Task: estimate the r2SCAN+rVV10 with HSE06 band edges result for P4/nmm LiOH(001) on F-43m InP(110).
Answer: hole barrier from LiOH into InP -1.04 eV and electron barrier from InP into LiOH 3.77 eV

Q: What does r2SCAN+rVV10 with HSE06 band edges give for the Pbca PdS2(001)/P63/mmc WSe2(0001) heterointerface?
A: The hole barrier from PdS2 into WSe2 is -0.242 eV and the electron barrier from WSe2 into PdS2 is -0.752 eV.

Q: What does r2SCAN+rVV10 with HSE06 band edges give for the Fm-3m ThO2(110)/Cmc21 Ge2ON2(100) heterointerface, coincidence cell 2?
A: The hole barrier from ThO2 into Ge2ON2 is 1.72 eV and the electron barrier from Ge2ON2 into ThO2 is 3.29 eV.

Q: What does r2SCAN+rVV10 with HSE06 band edges give for the Cmcm CaPtO3(010)/P-6m2 GaSe(0001) heterointerface?
A: The hole barrier from CaPtO3 into GaSe is 0.618 eV and the electron barrier from GaSe into CaPtO3 is 1.95 eV.

Q: What does r2SCAN+rVV10 with HSE06 band edges give for the I-42m Ag2ZnSnS4(001)/F-43m GaP(100) heterointerface?
A: The hole barrier from Ag2ZnSnS4 into GaP is -1.15 eV and the electron barrier from GaP into Ag2ZnSnS4 is -2.04 eV.

Task: estimate the r2SCAN+rVV10 with HSE06 band edges result for the R-3m B(10-11)/C2/m Lu2Si2O7(010) heterointerface.
Answer: hole barrier from B into Lu2Si2O7 4.14 eV and electron barrier from Lu2Si2O7 into B -0.529 eV

Task: estimate the r2SCAN+rVV10 with HSE06 band edges result for the F-43m BeTe(111)A/R-3c Al2O3(0001) heterointerface, coincidence cell 2.
Answer: hole barrier from BeTe into Al2O3 3.88 eV and electron barrier from Al2O3 into BeTe -1.94 eV

Q: What does r2SCAN+rVV10 with HSE06 band edges give for the P-3m1 SrMg2Bi2(0001)/I-42d CuAlS2(110) heterointerface, coincidence cell 2?
A: The hole barrier from SrMg2Bi2 into CuAlS2 is 1.74 eV and the electron barrier from CuAlS2 into SrMg2Bi2 is -0.831 eV.

Q: What does r2SCAN+rVV10 with HSE06 band edges give for the I-42d CdSiAs2(110)/R-3m NaInSe2(10-14) heterointerface?
A: The hole barrier from CdSiAs2 into NaInSe2 is 1.42 eV and the electron barrier from NaInSe2 into CdSiAs2 is 1.09 eV.

Task: estimate the r2SCAN+rVV10 with HSE06 band edges result for the Fd-3m Si(111)/P63/mmc BN(0001) heterointerface.
Answer: hole barrier from Si into BN 1.55 eV and electron barrier from BN into Si -2.85 eV

Q: What does r2SCAN+rVV10 with HSE06 band edges give for the P42/nmc HfO2(001)/P42/mnm MnF2(100) heterointerface?
A: The hole barrier from HfO2 into MnF2 is -0.452 eV and the electron barrier from MnF2 into HfO2 is 1.04 eV.

Q: What does r2SCAN+rVV10 with HSE06 band edges give for R-3m CdCN2(01-12) on P42/mnm MgF2(101)?
A: The hole barrier from CdCN2 into MgF2 is 4.34 eV and the electron barrier from MgF2 into CdCN2 is -1.70 eV.